DFT results

1. Sc₃AlN₄ in Pm-3m, no. 221: r2SCAN+rVV10 ΔE_mix vs. Fm-3m ScN and Fm-3m AlN 145.7 meV per atom
2. ScAlN2 in P4/mmm: DFT-LDA (remark: doubtful: it includes the strain energy of another functional's geometry) ΔE_mix vs. Fm-3m ScN and Fm-3m AlN 192.6 meV per atom